Computed values

With HSE, we obtain for interstitial O in a stack of monoclinic HfO2(010) between W(110) electrodes with 5.6 more O per nm² (monoclinic HfO₂ side of interface 1, 9.7 Å from the outer electrode plane, sheet density 9.4×10¹³ cm⁻²) (remark: one site in one model) a charge state at the electrode's Fermi level of -2 e, a number of Bader electrons that the electrode gains from the defect of -0.83, a length of the O atom's shortest bond, to Hf of 2.07 Å and a Bader charge of the O atom of -1.34 e.
With PBEsol (partly with r²SCAN force constants) + T-matrix and Boltzmann transport, we obtain for Sb on Ga's site in alpha-Ga2O3 (R-3c) (charge +2, no free-carrier scattering, 1e20 defects/cm³, averaged over directions) (remark: the same calculation in r2SCAN missed its lab check on dopants that give free carriers; the defect's scattering is probably a little low) a lattice thermal conductivity at 200 K of 23.5 W/(m K), a lattice thermal conductivity at 400 K of 10.4 W/(m K) and a lattice thermal conductivity at 600 K of 6.86 W/(m K).
Calculations on a P interstitial defect in NiAl (No. 221) (at 1 bar P2, assuming no compound formation) with RPBE on rescaled r²SCAN geometries (remark: not checked against measurements) yield a log10 of the solubility in P atoms per host atom (100 °C) of -45.5, a log10 of the solubility in P atoms per host atom (400 °C) of -26.9 and a log10 of the solubility in P atoms per host atom (800 °C) of -18.3.
With r²SCAN, we obtain for an O atom (bonded to 3 Ga; 2.89 Å from the defect) at an O vacancy holding one H (charge +1; as H on metal; the missing O was bonded to 3 In and 1 Ga; nearest metals Ga at 1.9 Å, In at 2.5 Å, In at 2.5 Å, In at 2.6 Å and Ga at 3.3 Å) in amorphous InGaZnO4 of low density (5.53 g/cm³) (remark: not checked against measurements; a learned potential made the glass; without the cell's charged background, about 0.2 eV higher per unit of positive charge; with the core hole its sign may differ) an initial-state O 1s binding-energy shift (relative to its element's mean in the defect-free film) of 0.09 eV and an initial-state O 1s binding-energy shift (relative to the same atom without the defect) of -0.06 eV.